Simulation summary

* h-BN (P63/mmc), C on N's site next to O on N's site, at the measured lattice, charge +1, spin 1/2, about Cs symmetry, nucleus: B with 2 N at 1.43 to 1.44 Å and 1 C at 1.51 Å, 1.51 Å from the atom with the most spin: r2SCAN on HSE06 geometries (remark: in a test radical the isotropic part was over 25% off the all-electron value) isotropic ¹¹B hyperfine coupling constant -21.0 MHz, b(¹¹B) (A∥ = a + 2b) -1.59 MHz
* alpha-GaN, pair made of B incorporated on the Ga sublattice and Mn incorporated on the Ga sublattice, charge 0, spin 2, about C1 symmetry, nucleus: B with 4 N at 1.62 to 1.68 Å, part of the defect, 3.14 Å from the atom with the most spin: hybrid DFT (HSE06) (remark: in a test radical the isotropic part was over 25% off the all-electron value) isotropic ¹¹B hyperfine coupling constant 3.41 MHz, b(¹¹B) (A∥ = a + 2b) 0.84 MHz
* MgO (Fm-3m), B on Mg's site next to N on O's site, charge -1, spin 1/2, about Cs symmetry, nucleus: B with 1 N at 1.42 Å, 1 O at 1.50 Å and 1 Mg at 2.38 Å, part of the defect and with the most spin: PBEsol on HSE06 geometries (remark: this charge is never the stable one) isotropic ¹¹B hyperfine coupling constant 664 MHz, b(¹¹B) (A∥ = a + 2b) 27.6 MHz, CQ(¹¹B) 3.04 MHz, atomic spin population (Voronoi partitioning) 0.571 electrons